Calculated properties

* FePt2Ni (space group P4/mmm), -2.25% uniaxial strain along [001], other dimensions held: MACE-MPA-0 (machine-learned potential) softest optical mode frequency at q = 0 (negative if unstable) 115.4 cm-1
* La2NiP2 (space group I4/mmm), +3% biaxial strain in the (100) plane, other dimensions held: DFT (PBEsol) softest optical mode frequency at q = 0 (negative if unstable) 58.99 cm-1
* Cu₂Zn₄GeSi (space group P6̄m2): DFT (PBEsol) softest optical mode frequency at q = 0 (negative if unstable) 45.83 cm-1
* LiCuGa₂Se₂S₂ (space group C2), +2.4% biaxial strain in the (010) plane, other dimensions held: PET-OMat-S+D3(BJ) (machine-learned potential) softest optical mode frequency at q = 0 (negative if unstable) 72.17 cm-1